First-principles data

Au2AlGaGe2Se8 in C2 / hybrid DFT (HSE06) / cell volume per atom: 25.1 Å³/atom